Calculated properties

compound, symmetry, functional, magnetic moment [μB per atom]
Nb₂FePt₉, "P4/mmm, no. 123", r2SCAN meta-GGA, 0.00
Li2ScPaS4, P2/m, r2SCAN meta-GGA, 0.00